First-principles data

Within r2SCAN meta-GGA, PbFePa2O8 [I-4] is found to have a magnetic moment of 0.40 μB/atom.